{"formula": "reaction ZrI4* + H* → ZrI3* + HI* on Si-terminated ZrSi2(021) (axes c < a < b)", "xc": "RPBE//rev-vdW-DF2", "remark": "the saddle is mainly another motion than the bond's breaking", "energy barrier measured from the isolated adsorbed reactants [eV]": 1.76}
{"formula": "gas-phase reaction ZrF(NMe2)3 → Zr(NMe2)3 + F", "xc": "a collision-limit estimate on CCSD(T)//PBE0-D3(BJ)", "remark": "not checked against measurements", "upper-limit estimate of log10(k∞ / s⁻¹) at T = 200 °C": -55.4, "upper-limit estimate of log10(k∞ / s⁻¹) at T = 300 °C": -42.8, "upper-limit estimate of log10(k∞ / s⁻¹) at T = 400 °C": -33.9}
{"formula": "amorphous gallium zinc oxide with an atomic Ga:Zn ratio of 2:1", "case": "Ga atom (neighbours O at 1.79, 1.84 and 1.90 Å; H at 1.64 Å; nearest metal Ga at 3.00 Å; 1.64 Å from the defect) at an O vacancy holding one H (charge +1; as H on metal; the missing O was bonded to 3 Ga; nearest metals Ga at 1.8 Å, Ga at 2.0 Å, Ga at 2.3 Å, Ga at 3.3 Å and Zn at 3.4 Å)", "xc": "r2SCAN", "remark": "not checked against measurements; a learned potential made the glass; without the cell's charged background, about 0.2 eV higher per unit of positive charge; with the core hole its sign may differ", "ΔEB(Ga 1s, initial state) with respect to the pristine-film Ga average [eV]": 0.67, "initial-state chemical shift of the Ga 1s XPS binding energy from the same atom's defect-free value [eV]": 0.46}
{"formula": "orthorhombic BaIn2", "sg": "Imma", "case": "r2SCAN structure, axes a < b < c", "xc": "r2SCAN + SOC", "areal ballistic conductance for transport normal to the (111) plane [×10¹⁵ S/m²]": 0.132}
{"formula": "Si-Si scission by OH⁻(aq) (Si model cluster: SiH2F-SiH3)", "case": "3 further explicit waters, etchant at 1 mol/L, associative path", "xc": "DLPNO-CCSD(T)/CBS//B3LYP-D4 plus ωB97M-V/SMD solvation", "remark": "this method missed its lab check; no saddle was found, so a constrained structure stands in for it; in ωB97M-V/SMD it lies below a neighboring minimum, so is no barrier from that side", "activation free energy ΔG‡ from the isolated reactants to TS1 at 25 °C (H transfer with formation of the Si-O bond) [kJ mol⁻¹]": 34.2}
{"formula": "a-Si3N4 with 4.3 NH2/nm² and 4.3 NH/nm²", "case": "reaction N-H* + Ru(EtCp)2 → N-Ru(EtCp)* + EtCpH (Ru(EtCp)2 = bis(ethylcyclopentadienyl)ruthenium) at a full inhibitor layer of pivalic acid (bound by tBuCOOH + NH2* → C5H9O2* + NH3; 3.4 per nm²), less one molecule per cell,, 1.16 nm² cell", "xc": "r2SCAN+rVV10", "remark": "one patch of a glass that a learned potential made; the slab has a lower form", "reacting H···C separation at the transition state [Å]": 1.30, "reacting Ru···N separation at the transition state [Å]": 2.31, "reacting N···H separation at the transition state [Å]": 1.38, "TS Ru–C distance (reacting, shortest of 5) [Å]": 2.16, "longest reacting Ru–C bond distance in the transition-state structure, of 5 [Å]": 2.87}
{"formula": "H-passivated GaN(0001)", "case": "reaction Al(CH3)3(g) + H* → Al(CH3)2* + CH4(g) (exchange with a surface group; the molecule's C atom bonds to the surface group's H atom, and the rest of the molecule stays on the surface) at a surface Ga atom, H on three top atoms in four, 1.05 nm² cell", "xc": "r2SCAN+rVV10", "remark": "other bonds change too", "d(C–H) at the TS (bond formed) [Å]": 1.58, "d(Al–C) at the TS (bond cleaved) [Å]": 2.11, "d(Ga–H) at the TS (bond cleaved) [Å]": 2.01, "lower bound on the imaginary vibrational wavenumber of the transition state [cm⁻¹]": 1161}
{"formula": "gas-phase dissociation CH2NH2 → CH2=NH + H", "case": "parent molecule: aminomethyl radical", "xc": "ωB97M-V//ωB97X-D3(BJ)", "remark": "not checked against measurements", "BDE(0 K) [eV]": 1.62}
{"formula": "pristine TiN(100)", "case": "reaction C5H13O2Si* + H2 → C5H14O2Si + H* at a full inhibitor layer of trimethoxy(propyl)silane (bound by Si(nPr)(OMe)3 → SiC5H13O2* + CH3O*; 1.7 per nm²), 1.78 nm² cell", "xc": "rev-vdW-DF2//r2SCAN+rVV10", "remark": "r2SCAN+rVV10 missed its lab check on layers' densities and losses; a higher saddle may lie on the way", "transition-state energy referenced to the reactants at infinite separation [eV]": 1.58}
{"formula": "monoclinic HfO2", "sg": "P21/c", "case": "Ta interstitial", "xc": "r2SCAN", "remark": "this charge state isn't settled", "Q_Bader(Ta), q = +3 [e]": 2.18}
{"formula": "nickel at the coincidence-lattice interface of molybdenum (110) with the (0001) face of β-phase Si3N4", "case": "one solute atom per 1.05 nm², matched at 15:2 surface cells, rotated by 19.5°, Si3N4 strained by 3.6% and 1.5%", "xc": "r2SCAN", "remark": "not checked against measurements; an idealized interface, with no sites tried inside the Si3N4", "minimum segregation energy over all sites, relative to a substitutional site in bulk Mo (negative if bound) [eV]": -1.70}
{"formula": "low-density non-crystalline InGaZnO4 (mass density 5.24 g/cm³)", "case": "O atom (of a hydroxyl; neighbours Zn at 1.97 Å (which has 4 O), In at 2.16 Å (3 O), In at 2.55 Å (6 O); H at 0.968 Å; 0.97 Å from the defect) at interstitial H (charge -1; as a hydroxyl; nearest metals Zn at 2.4 Å, In at 2.6 Å, In at 3.0 Å, Ga at 3.2 Å and Ga at 3.2 Å)", "xc": "LAK on r2SCAN geometries", "remark": "such values missed their lab check; a learned potential made the glass; metals trap two of the electrons, and in HSE06 such forms are almost never as stable as charge +1; includes a lasting rearrangement of the glass", "¹⁷O QCC (C_Q) [MHz]": -7.09, "η (EFG)": 0.38}
{"formula": "vitreous Na2Si2O5", "case": "reaction Si-O + H2O → Si-OH + H-O of one molecule with one Si-O bond, at one 1.58 Å bond picked as typical, with the attacked Si bonded to 4 O, and the leaving O to 1 Si and 3 Na at angles of 92°, 108° and 132° to the bond", "xc": "r2SCAN+rVV10", "remark": "this method missed its lab check on reaction energies; a learned potential made the glass; other bonds change too; the search is unsure in glasses with a metal; the attacked bond doesn't fully break", "free energy change of the reaction at 25 °C with every gaseous species at 1 bar [eV]": 0.57, "free energy change of the reaction at 400 °C with every gaseous species at 1 bar [eV]": 1.20, "free energy change of the reaction at 900 °C with every gaseous species at 1 bar [eV]": 2.01}
{"formula": "hydroxylated α-cristobalite SiO2(101) (single silanols, 4.9 OH/nm²)", "case": "Hf atom (in Cl3HHfInO2; bonded to O and 3 Cl, and to O of the surface) of the adsorbed product of the step In-O-H* + HfCl4 → In-O-HfCl3* + HCl (earlier: InMe3 binds at O-H and loses Me as CH4, then H2O replaces the grafted group's Me with OH, releasing CH4 (twice)), coverage 0.61 per nm²", "xc": "r2SCAN on r2SCAN+rVV10 geometries", "remark": "the product may have lower forms", "ground-state Bader charge of Hf [e]": 2.44, "final-state Bader charge of Hf, including the core-hole charge [e]": 2.51, "ΔN_Bader of the adsorbate (core-hole state minus ground state, overestimates charge transfer)": 0.17}
{"formula": "amorphous Al2O3 surface at a coverage of 7.2 OH per nm²", "case": "C atom (bonded to H and 2 C; one of 4 alike) of intact adsorbed benzotriazole, coverage 0.90 per nm²", "xc": "HSE06 ΔSCF on r2SCAN+rVV10 geometries", "remark": "its lab check passed, but had no case like this; one small patch, and a learned potential made the glass; the surface is metastable, as it has a lower form", "C 1s binding energy (referenced to the vacuum level of the adsorbate-free surface, calibrated to one measured line) [eV]": 290.67}
{"formula": "gas-phase dissociative electron attachment e⁻ + InMe(NMe2) → InMe⁻ + NMe2", "xc": "PBE0-D3(BJ)//ωB97X-D3(BJ)", "remark": "not checked against measurements", "minimum energy thermochemically required for the reaction at 0 K [eV]": 0.80}